Computed values

Crystal & Space group & System & Functional & Remark & Result \\
\hline
dissociative (e,2e) reaction of gas-phase SiF2(OH)2 leading to neutral SiF(OH)2 and the F⁺ ion & - & - & CCSD(T)//ωB97X-D3(BJ) & not checked against measurements & minimum energy thermochemically required for the reaction at 0 K 24.43 eV \\
wurtzite Al0.75Sc0.25N:Hf with 6.25% cation-site substitution and 2.08% of cation sites vacant for charge compensation & - & (0001) film, +2% epitaxial strain, one Al32Sc12Hf3N48 SQS supercell, single-domain state & DFT-PBEsol & not checked against measurements; functionals disagree widely & piezoelectric constant e33 4.13 C/m2 \\
(Mg, Hf)-codoped w-AlN with Mg on 8.33% and Hf on 8.33% of cation sites & - & (0001) film, -2% epitaxial strain, one Al40Mg4Hf4N48 SQS supercell & r2SCAN+rVV10 & - & Bader charge of Al (average) 2.50 e; Bader charge of Mg (average) 1.69 e; Bader charge of Hf (average) 2.31 e; Bader charge of N (average) -2.42 e \\
gaseous PCl4 & - & name: phosphorus tetrachloride & ωB97M-V//ωB97X-D3(BJ) & - & energy of the relaxed cation relative to the cation at the neutral geometry -1.98 eV; anion relaxation energy (E_relaxed − E_neutral geometry) -1.27 eV \\
the gas-phase dissociative electron attachment e⁻ + n-Si4H10 → Si2H5⁻ + Si2H5 & - & parent molecule: tetrasilane & CCSD(T)//ωB97X-D3(BJ) & not checked against measurements & minimum energy thermochemically required for the reaction at 0 K 1.34 eV \\
vapor-phase conversion of PtCl2(CO) into PtHCl3(CO) via HCl oxidative addition & - & - & ωB97X-D3(BJ) & - & interatomic distance of the former Cl–H bond in the product 2.74 Å; Cl-H Mayer BO (cleaved bond, product) 0.06; r_Pt–Cl (new bond, product geometry) 2.24 Å; Mayer bond order between the newly bonded Pt and Cl atoms in the product 0.86; r_Pt–H (new bond, product geometry) 1.51 Å; Mayer bond order between the newly bonded Pt and H atoms in the product 0.90 \\
amorphous In-Zn oxide (In:Zn = 1:2) & - & O atom (neighbours Zn at 1.99 Å (which has 5 O), Zn at 2.00 Å (4 O), Zn at 2.01 Å (4 O), In at 2.15 Å (5 O); 2.54 Å from the defect) at interstitial H (charge -1; as H on metal; nearest metals Zn at 1.6 Å, Zn at 1.8 Å, Zn at 2.3 Å, Zn at 3.1 Å and In at 3.3 Å) & LAK on r2SCAN geometries & such values missed their lab check; a learned potential made the glass; usually not the lowest form at this charge; includes a lasting rearrangement of the glass & ¹⁷O quadrupole coupling constant (C_Q) -1.92 MHz; quadrupolar asymmetry parameter ηQ 0.81 \\
4H-SiC & P63mc, no. 186 & migration of the N(C)–V(C) pair, path: the lowest for long-range travel within one plane, charge +2 & DFT-r2SCAN & a rival form or path lies close; the pair may not be bound; the supercell may bias an open shell's anisotropy; not checked against measurements & migration barrier at a hydrostatic volumetric strain of -1.5% 4.444 eV; migration barrier at a hydrostatic volumetric strain of +1.5% 4.282 eV; diffusion barrier at -2% equibiaxial strain in the (001) plane 4.537 eV; diffusion barrier at +2% equibiaxial strain in the (001) plane 4.225 eV; Em under [100] uniaxial stress at -1% strain (most favourable orientation) 4.391 eV; Em under [100] uniaxial stress at +1% strain (most favourable orientation) 4.345 eV \\
hydrogenated amorphous silicon carbonitride (SiCN:H) with 21% H (modelled as Si46N32C26H28) & - & reaction Si-N + NH3 → Si-NH2 + H-N of one molecule with one Si-N bond, at one 1.79 Å bond picked for a low transition state and for a low product, with the attacked Si bonded to 1 H and 3 N, and the leaving N to 3 Si at angles of 89° and 120° to the bond & PBE0-D3(BJ) on r2SCAN+rVV10 geometries & the glass is a bond-switching model; this glass's gap and easiest reactions may be those of defects; the molecule falls apart with next to no barrier & calculated cell bandgap at the Γ point after the reaction 3.30 eV \\
the gas-phase dissociation AlCl(OH) → AlCl + OH & - & - & B2GP-PLYP-D3(BJ)//ωB97X-D3(BJ) & not checked against measurements & BDE(0 K) 3.42 eV \\
gas-phase reaction ScCp2(NH2) → ScCp2 + NH2 & - & - & a collision-limit estimate on PBE0-D3(BJ) & not checked against measurements & common logarithm of an upper bound on the high-pressure-limit rate constant in s⁻¹ at 200 °C -22.6; common logarithm of an upper bound on the high-pressure-limit rate constant in s⁻¹ at 300 °C -15.5; common logarithm of an upper bound on the high-pressure-limit rate constant in s⁻¹ at 400 °C -10.5 \\
O vacancy in the near-interface region of crystalline monoclinic HfO2(001) on amorphous SiO2 & - & interface 2 + 0.8 Å into m-HfO2, 2 hafnium neighbours & HISS & one site in one model; the same calculation in HSE06 missed its lab check & effective electron correlation energy, U_eff, of the defect in charge state +1 0.63 eV; effective electron correlation energy, U_eff, of the defect in charge state 0 1.26 eV; effective electron correlation energy, U_eff, of the defect in charge state -1 0.59 eV \\
aluminum nitride (AlN) & P63mc, no. 186 & substitutional As solute on the Al site at the (0001) growth fault (I1), charge state 0 & HSE06 on r2SCAN geometries & not checked against measurements; a lower structure may be missing & ΔE_seg (site adjacent to the fault plane, nearest position, negative = segregation favored) -0.276 eV \\
cubic diamond (C) & - & substitutional As (As(C)), BTE-RTA, T = 300 K, q = +1, n_def = 1e20 cm⁻³, carrier-phonon scattering not included & HSE06 (partly with r2SCAN force constants) + T-matrix and Boltzmann transport & the same calculation in r2SCAN missed its lab check on dopants that give free carriers; from a small supercell, whose images affect the defect strongly & frequency up to which the spectral thermal conductivity integrates to 50% of κ_lat 6.0 THz; phonon mean free path at 50% cumulative thermal conductivity 610 nm \\
Si2N2O & Cmc21 & interstitial H, charge +1, atom: N with 1 H at 1.04 Å and 3 Si at 1.83 to 1.85 Å, 1.0 Å from the defect & DFT-r2SCAN & - & ground-state q_Bader(N) -2.04 e; defect-induced change in the Bader charge on nitrogen 0.27 e \\
clean C54-TiSi2(001) surface & - & reaction Ru(cymene)(chd) → Ru(chd)* + cymene* (Ru(cymene)(chd) = (1,3-cyclohexadiene)(p-cymene)ruthenium), 1.57 nm² periodic slab, gas held at 10 Pa & transition-state theory on rev-vdW-DF2//r2SCAN+rVV10 & this method missed its lab check on sticking probabilities; a higher saddle may lie on the way; a lower path may exist; its electronic state is in doubt; other bonds change too; the adsorbed molecule has a nearly broken bond; the saddle covers only part of the step; the saddle may be that of another motion; the slab has a lower form; with estimated vibrations & common logarithm of the forward reaction rate coefficient (per second, from the adsorbed state) at 250 °C 5.9 \\